First-principles data

* Al4 Cu2 Ni1 (I4/mmm, #139), neutral Cu vacancy (V_Cu), pure-element reservoirs, 28-atom supercell: optB88-vdW (remark: doubtful: it includes the strain energy of another functional's geometry) defect formation energy 0.1 eV
* Ge3 Hf1 La1 (P63/mmc, #194): PET-MAD-S 1.6 (machine-learned potential) formation enthalpy -0.7 eV/atom
* PtSe2 (R-3m), sheet, 2 layers: MS-PBEl calculated minimum direct energy gap 1.395 eV
* Ca4Au3Sb (I4/mmm): GGA-PBEsol mean density of states in a window of roughly ±0.4 eV centred on E_F 0.455 states/eV per atom
* Ag1 Cu1 Sc1 Y1 (P4mm, #99): r2SCAN meta-GGA formation enthalpy -0.3 eV/atom
* Cu1 Ni1 Te1 (F-43m, #216): MACE-MPA-0 (machine-learned potential) mean atomic volume 17 Å^3/atom
* La2 Pd1 Rh2 (1 0 0) (P4/mbm, #127), 11.0 Å thick film: HISS mean density of states in a window of roughly ±0.2 eV centred on E_F 0.350 states/eV per atom
* Al4 As1 In2 P5 (P3m1, #156): DFT-LDA VRH shear modulus G 39.87 GPa, Young's modulus E in the Hill approximation 102.7 GPa, C11 138.0 GPa, C12 57.20 GPa